{"compound": "Ruddlesden–Popper Ba3Zr2O7", "system": "(001) surface", "method": "r²SCAN", "ionization potential [eV]": 4.04}
{"compound": "monoclinic ZnWO4", "space_group": "P2/c", "method": "r2SCANh, of the electrons alone, at long wavelengths", "birefringence": 0.148, "refractive index": 2.145, "observed": "refractive index 2.2"}
{"compound": "zinc-blende InSb", "space_group": "F-43m", "system": "gap: G0W0, wavelength: 365, period: 100, width: 30, height: 150", "method": "Meep, on r2SCAN+rVV10 with the gap of G0W0 from r2SCAN", "wire-grid extinction ratio at 365 nm [dB]": 38.2, "wire-grid transmittance at 365 nm [%]": 60}
{"compound": "trigonal Fe2Co3Ge", "space_group": "P-3m1", "method": "r²SCAN", "volume [Å³/atom]": 11.6}